Simulation summary

Task: estimate the r²SCAN+rVV10 result for an MFM capacitor at V = 0 (film: Pca21 Hf₀.₅Zr₀.₅O₂ (001), both electrodes: Mo (110)) (8 cation planes thick, ordered alloy, bcc Mo strained to fit the film, abrupt single-domain model, polarization counted from cubic fluorite, with Mg in place of all the outermost cations and 1 O removed for each outermost cation at its top interface, polarized toward the top interface, planes counted from the interface that the polarization points away from) (remark: not checked against measurements; the film became distorted at an interface).
Answer: out-of-plane polar shift between the cation and anion sublattices at cation layer 2 0.30 Å, out-of-plane polar shift between the cation and anion sublattices at cation layer 3 0.31 Å, out-of-plane polar shift between the cation and anion sublattices at cation layer 4 0.31 Å, out-of-plane polar shift between the cation and anion sublattices at cation layer 5 0.32 Å, out-of-plane polar shift between the cation and anion sublattices at cation layer 6 0.31 Å and out-of-plane polar shift between the cation and anion sublattices at cation layer 7 0.30 Å

Q: What does CCSD(T)//ωB97X-D3(BJ) give for the gas-phase formation of BCl(CH₂CH₃)₂ and Zn(C₂H₅)Cl from BCl₂CH₂CH₃ and Zn(C₂H₅)₂ via ligand exchange (remark: not checked against measurements)?
A: The enthalpy change from reactants to products at 298 K is -89.9 kJ mol⁻¹.

Q: What does PBE0-D3(BJ)//ωB97X-D3(BJ) give for the silyl-transfer reaction SiH₂I₂ + SiHCl₃ → SiHI₂SiCl₃ + H₂ in the gas phase (remark: not checked against measurements)?
A: The activation enthalpy at 298 K relative to the separated reactants on the singlet surface is 240.5 kJ mol⁻¹.

Q: What does PBEsol at r²SCAN's lattice give for B on Si's site next to P on Si's site in 3C-SiC [F-43m] (3C polytype, charge 0, Cs symmetry, local vibrational mode: the 2nd highest of 4, mostly of atoms other than the defect's P and B, in a phonon gap) (remark: its lab check passed, but had no case like this)?
A: The harmonic vibrational wavenumber is 710 cm-1.

Q: What does rev-vdW-DF2 give for the reaction CCCHCHCC* → CHCHCC* + C2* on Si/Ti-terminated Ti5Si3(0001) (remark: not checked against measurements; the program warned about an electronic state; an adsorbed atom has sunk below the surface)?
A: The ΔEr (each adsorbed species calculated separately) is -2.00 eV.

Q: What does PBE0-D4//rev-vdW-DF2 give for the sublimation 1/2 Ga2(C7H16NO2)2(Me)4(s) → GaC9H22NO2(g) (C7H16NO2 has SMILES COCCNCC(C)(C)[O-]) (molecular crystal, space group P-1, 2 formula units per primitive cell, hypothetical packing copied from the Al analogue) (remark: the same calculation in rev-vdW-DF2 missed its lab check on differences between like compounds)?
A: The static-lattice sublimation energy is 112.0 kJ mol⁻¹ and the estimated sublimation enthalpy ΔH_sub at 298 K (static ΔE_sub − 2RT) is 107.0 kJ mol⁻¹.

Q: What does r²SCAN+rVV10 give for a free-standing HfO₂ slab (parent phase: monoclinic P21/c, orientation: (101), cation layers: 3) (bare) (remark: not checked against measurements; the film left that phase as it relaxed, and what it became depends on the search)?
A: The excess stress per surface in the direction of the 5.18 Å cell edge (positive values tensile) is 2.06 N/m, the excess stress per surface transverse to the 5.18 Å cell edge (positive values tensile) is 2.18 N/m and the absolute in-plane excess shear stress per surface parallel to the 5.18 Å cell edge is 4.53 N/m.

Task: estimate the TASK on r²SCAN geometries result for the P-4m2 phase of GaAlAs₂ with sulfur substituted for 1.56% of its arsenic atoms (3.4×10²⁰ dopants per cm³) (ordered alloy, periodic array of neutral dopants, at the undoped r2SCAN lattice, no spin-orbit coupling) (remark: not checked against measurements).
Answer: band velocity at the Fermi surface normalized to the undoped band's (corrected for the dopant array's band folding) 0.98, spectral weight retained by the unfolded band at EF 73 %, S-derived fraction of the band at the Fermi level EF 4.4 % and host band weight on the substitution site before doping (at the Fermi surface) 0.6 %

Q: What does RPBE on r²SCAN geometries give for the recoil ejection of Cl from the surface of initially bare Al(111), then modified (added Cl: 3.6 per nm²) (kick along the outward normal to the Cl atom, which has 1 Cl-Al bond to the surface and is outermost, 0.83 nm² cell at 0 K) (remark: the same calculation in r2SCAN missed its lab check on differences between elements' cohesive energies)?
A: The E_removal (neutral Cl to infinite separation, unrelaxed) is 4.19 eV.

Task: estimate the G0W0@ωB97X-D3(BJ)//ωB97X-D3(BJ) result for gaseous Sn(hmds)2 (name: bis(bis(trimethylsilyl)amido)tin) (remark: not checked against measurements).
Answer: ionization energy of occupied level 14, counted from the highest, degenerate levels grouped 14.3 eV, ionization energy of occupied level 15, counted from the highest, degenerate levels grouped 14.7 eV, ionization energy of occupied level 16, counted from the highest, degenerate levels grouped 14.9 eV, ionization energy of occupied level 17, counted from the highest, degenerate levels grouped 15.9 eV, ionization energy of occupied level 18, counted from the highest, degenerate levels grouped 16.0 eV and ionization energy of occupied level 19, counted from the highest, degenerate levels grouped 21.8 eV

Task: estimate the RPBE on r²SCAN geometries result for Y at an Ti site in a-TiSi (mean over sites) (remark: not checked against measurements; a learned potential made the glass).
Answer: energy of substitution with Y and Ti chemical potentials taken from the bulk elements 0.53 eV

Q: What does PBEsol give for Ti diffusion along the (11-22)[1-100] symmetric tilt grain boundary in hcp Ru (remark: the same calculation in r2SCAN missed its lab check)?
A: The relative energy of substitutional Ti, referenced to the most stable Ti state there is 0.00 eV and the energy of the Ti_Ru–v_Ru pair above the most favourable Ti configuration there is 2.28 eV.

Q: What does ωB97M-V/SMD//B3LYP-D4 give for the aqueous cleavage of the Si-O bond of Si(OCH3)2(CH2OC(O)(CH2CH2CH3))-OCH3 by acid hydrolysis with H3O⁺ (3 further explicit waters, etchant at 1 mol/L, associative path) (remark: this method missed its lab check; probably too high, as the hydronium must stay beside the bond)?
A: The Gibbs free energy of the product complex relative to the separated reactants at 25 °C is 21.1 kJ mol⁻¹.

Q: What does harmonic transition-state theory on r²SCAN+rVV10//rev-vdW-DF2 give for HCOOH* → COOH* + H* on Mo(110) already carrying 2.7 × 10¹⁴ N(CH₃)₂/cm² (1.12 nm² cell) (remark: the same calculation in rev-vdW-DF2 missed its lab check on clean surfaces' barriers; any barrier to entering the layer is left out)?
A: The decadic logarithm of the reactive sticking coefficient at 300 °C in the absence of blocking by the layer is 0.0.

Task: estimate the PBEsol result for a phosphorus atom occupying an oxygen lattice site (PO) in bixbyite indium oxide (charge +3, P relaxed off the site, like an interstitial beside a vacancy).
Answer: on-site spring constant k_min of phosphorus in the most compliant direction 14.7 eV/Å², middle eigenvalue of the on-site force-constant matrix of P 23.1 eV/Å² and on-site IFC of P (stiffest axis) 31.0 eV/Å²

Q: What does r²SCAN give for a gallium atom occupying a nickel lattice site (GaNi) in Ni₂Al₃ [P-3m1]?
A: The net Bader charge of gallium is -1.56 e, the Ga site moment, m(Ga) is 0 μ_B, the V_rel is 7.6 Å3, the closest Ga-Al contact is 2.53 Å and the closest Ga-Ni contact is 2.65 Å.

Q: What does HSE06-D3(BJ)//r²SCAN+rVV10 give for the ligand transfer F* + HCOOH → HCOO* + HF, which hands HCOO to a top Zn atom (originally bonded to 5 F) on (110)-oriented ZnF₂ surface (1.65 nm² cell) (remark: r2SCAN+rVV10 missed its lab check on barriers)?
A: The barrier height measured from the adsorbed state is 0.98 eV, the transition state energy with respect to the separated reactants is -0.34 eV and the transition-state energy relative to the adsorbed products is 0.40 eV.

Task: estimate the r²SCAN on HSE06 geometries result for a technetium atom occupying a silicon lattice site (TcSi) in quartz (silica) [P3₂21] (charge +1, spin 1, about C2 symmetry, nucleus: Tc with 4 O at 1.80 Å, part of the defect and with the most spin) (remark: not checked against measurements).
Answer: CQ(⁹⁹Tc) -12.9 MHz

Task: estimate the r²SCAN result for a Ga atom (bonded to 4 O; 3.87 Å from the defect) at an O vacancy holding one H (charge -1; as H on metal; the missing O was bonded to 1 Ga and 2 Zn; nearest metals Ga at 1.8 Å, Zn at 1.9 Å, Zn at 2.5 Å, Ga at 2.9 Å and Zn at 3.4 Å) in amorphous mixed oxide of indium, gallium and zinc in the atomic proportions 1:3:6 (remark: such values missed their lab check; a learned potential made the glass; it may ionize in a larger cell; metals trap two of the electrons, and in HSE06 such forms are almost never as stable as charge +1; the sign means little, as η is near 1).
Answer: nuclear quadrupole coupling constant C_Q of ⁷¹Ga -14.9 MHz and electric field gradient asymmetry parameter 0.97

Task: estimate the PBEsol result for H diffusion along the coincidence interface of Cu(111) with Al-terminated α-Al2O3(0001) (matched at 13:4 surface cells, rotated by 13.9°, Al2O3 strained by -4.2% and -4.2%) (remark: the same calculation in r2SCAN missed its lab check; an idealized interface; the cell's two interfaces act on each other across the thin layer).
Answer: relative energy of substitutional H, referenced to the most stable H state there 0.00 eV and interstitial hydrogen energy relative to the most stable hydrogen state there 0.30 eV

Task: estimate the r²SCAN result for a rhenium atom occupying a nickel lattice site (ReNi) in dinickel silicide [Pnma] (the lowest of the inequivalent sites) (remark: not checked against measurements).
Answer: Re impurity formation energy, referenced to bulk Re and bulk Ni 1.01 eV

Q: What does rev-vdW-DF2 on r²SCAN+rVV10 geometries give for the reaction Ge-Se + NH3 → Ge-NH2 + H-Se of one molecule with one Ge-Se bond in GeSe₂ in non-crystalline form (mean over 3 typical bonds) (remark: barely checked against measurements; a learned potential made the glass; probably about 0.2 eV too low, to judge by coupled cluster on molecules; a higher saddle may lie on the way; at some sites a higher saddle may lie on the way)?
A: The energy of the transition state with respect to the separated reactants (free molecule and glass) is 1.15 eV and the activation energy relative to the molecule's lowest-energy state next to the bond is 1.24 eV.

Q: What does r²SCAN molecular dynamics give for one impact of a neutral 5 eV H atom on unpassivated a-Al₂O₃ (incident along the normal, on a line that passes 0.79 Å from O 0.6 Å below the top and 0.88 Å from Al 1.2 Å below the top, slab at 0 K, at the moment of the greatest force on the projectile) (remark: one trajectory, not a mean; a learned potential made the glass)?
A: The force experienced by the projectile is 13.5 eV/Å, the projectile–O nearest-neighbor distance is 0.95 Å, the projectile depth coordinate measured from the host's highest atom (positive into the solid) is 0.33 Å and the E_kin,proj is 0.55 eV.

Q: What does LAK on r²SCAN geometries give for a Ga atom (bonded to 5 O at 1.85 to 1.97 Å) in amorphous mixed oxide of indium, gallium and zinc in the atomic proportions 1:4:1 (defect-free, quenched sample 4) (remark: such values missed their lab check; a learned potential made the glass)?
A: The nuclear quadrupole coupling constant C_Q of ⁷¹Ga is 13.3 MHz.

Task: estimate the HSE06 result for a vanadium atom occupying a tantalum lattice site in ferroelectric lithium tantalate (with the pure elements as reservoirs) (remark: a hybrid suits this metal reservoir poorly; not checked against measurements).
Answer: defect formation energy at the valence band maximum (q = -1) 5.61 eV, defect formation energy at the valence band maximum (q = -2) 9.06 eV and defect formation energy at the valence band maximum (q = -3) 13.87 eV

Q: What does r²SCAN ΔSCF on r²SCAN+rVV10 geometries give for a surface Cu atom (bonded to 7 Cu, and to Al of the adsorbate; level with the adsorbate-free surface's top heavy atom; one of 2 alike) beside the adsorbed product of the step AlMe3 → AlMe2* + Me* on bare Cu(110) (coverage 0.93 per nm²) (remark: its lab check passed, but had no case like this; the product may have lower forms)?
A: The BE(Cu 2p3/2) relative to the Fermi edge with single-line experimental calibration is 932.61 eV, the Cu 2p3/2 core-level shift with respect to the substrate line is -0.19 eV, the initial-state contribution to the substrate-referenced copper 2p3/2 binding-energy shift is -0.44 eV and the core-hole screening contribution to the Cu 2p3/2 BE shift relative to the substrate signal is 0.25 eV.

Q: What does B3LYP-D4/C-PCM give for the first intermediate in the aqueous oxidation of the Si-Si bond of SiF3-SiF3 (a cluster model of silicon) by HO2⁻ (3 further explicit waters, etchant at 1 mol/L, multistep oxidation; at this point: adduct)?
A: The r(Si–Si_leaving) is 2.381 Å, the Si–O distance to the incoming group is 1.723 Å and the entering group–reaction centre–leaving group bond angle is 91 deg.

Q: What does r²SCAN give for the recoil ejection of O from the surface of bare TiO₂(110) (rutile) (kick along the outward normal to the O atom, which has 2 O-Ti bonds to the surface and is outermost, 1.15 nm² cell at 0 K) (remark: not checked against measurements)?
A: The E_removal (neutral O to infinite separation, unrelaxed) is 8.17 eV.

Q: What does TASK on r²SCAN geometries give for ZnSe (F-43m) with N on 6.25% of the Se sites (1.4×10²¹ cm⁻³) (periodic array of neutral dopants, at the undoped r2SCAN lattice, no spin-orbit coupling) (remark: not checked against measurements)?
A: The band velocity at the Fermi surface normalized to the undoped band's (corrected for the dopant array's band folding) is 0.93, the spectral weight retained by the unfolded band at EF is 92 %, the N-derived fraction of the band at the Fermi level EF is 5.8 % and the host band weight on the substitution site before doping (at the Fermi surface) is 4.8 %.

Q: What does PBEsol give for a single Ta adatom on diamond(111), with one H on each top C atom (remark: the same calculation in r2SCAN+rVV10 missed its lab check on metal adatoms)?
A: The energy of adsorption from the free atom (negative for stable adsorption) is -0.243 eV.

Task: estimate the HSE06 result for a Si atom (bonded to 1 S at 2.15 Å and 3 Si at 2.30 to 2.36 Å; bonded to the added S; 0.9 Å into the Si from the interface) at a Si dangling bond (backed by three Si, a centre of the Pb family) with added SH (charge 0; 0.3 Å into the amorphous SiO2 from the interface) in a stack of structural model 3 of SiO₂ on (001)-oriented Si (remark: one small model of the interface).
Answer: q_IAO(Si) in the ground state 0.14 e

Q: What does r²SCAN give for an oxygen interstitial (Oᵢ) in hafnium diboride [P6/mmm] (most stable site, O next to 1 B)?
A: The net Bader charge of oxygen is -1.52 e and the V_Bader(O) is 7.8 Å3.